Calculated properties

At the LAK level, Nb3CN2 (I4/mmm) shows a D(E) averaged from about 0.4 eV below to about 0.4 eV above E_F of 0.425 states/eV per atom.
According to vdW-DF-C09, Ag₂NiSn(100) surface (Pmn2₁, No. 31) (4.6-Å-thick slab) (remark: doubtful: it includes the strain energy of another functional's geometry) has a surface formation energy of 1.2 J m⁻².
According to PBEsol, Zr₃CN₂ (P6₃22, No. 182) has a cell volume per atom of 12 Å^3/atom.
According to r2SCAN, Ta₂NbC₃(101̄0) surface (P3̄m1, No. 164) (8.2-Å-thick slab) has a D(E) averaged from about 0.2 eV below to about 0.2 eV above E_F of 0.317 states/eV per atom.
According to PET-OMat-S (machine-learned potential), the V_Si⁰ defect (next to 6 Pd and 3 Pt) in PtPdSi (P31m, No. 157) (27-atom supercell, elemental reference states) has a formation energy E_f of 2.5 eV.
According to PBEsol, the V_N⁰ defect (next to 1 Al and 3 Y) in Y₂AlN₃ (R3, No. 146) (cell size N_atoms = 24) has a net μ_spin per cell of 0.998 Bohr magnetons and a largest on-site spin moment of 0.131 Bohr magnetons.
At the SevenNet-l3i5 (machine-learned potential) level, HfN(101̄0) surface (P6₃/mmc, No. 194) (10.8-Å-thick slab) shows a surface formation energy of 1.9 J m⁻².
At the PBE level, MoSiC2 (P-4m2) shows a D(E) averaged from about 0.4 eV below to about 0.4 eV above E_F of 0.654 states/eV per atom.
At the RPBE level, the Cd_Al defect (site 2 of 2) in Al₅GaN₆ (P31m, No. 157) (6.67% Cd-doped) (remark: doubtful) shows a net μ_spin per cell of 0.990 Bohr magnetons.
According to r2SCAN, PNbS₄(100) surface (I4̄, No. 82) (14.1-Å-thick slab) (remark: doubtful: the cells may differ in a second way, such as a distortion that only some of them made, so their differences needn't come from the stated change) has an electron work function of 5.7 eV.
According to r2SCAN, P substituting for Se (next to 1 Cd and 3 Zn) in CdZn3Se2Te2 (Pm) (1 in 8) has an a of 6.018 Å, a unit-cell edge length b of 4.175 Å, a c of 8.483 Å, an average nearest-neighbor distance at the 4-coordinate dopant site of 2.358 Å and a relative change in mean atomic volume of -1.165 %.
According to r²SCAN+D4, the I_Se defect (site 1 of 3) in InGa₃Se₃S (P3m1, No. 156) (substituted fraction x = 1/12) (remark: doubtful) has a substitution energy E_sub of 1.6 eV.